Simulation summary

wurtzite AlN, substitutional zirconium impurity at the aluminum site, charge -1, spin 1, about C3v symmetry, nucleus: Al with 4 N at 1.83 to 1.90 Å, 3.2 Å from the atom with the most spin, mean of 6 alike by r²SCAN on HSE06 geometries -> quadrupole coupling eQVzz/h of ²⁷Al -3.79 MHz, net spin on the atom (in its Voronoi cell) 0.015 electrons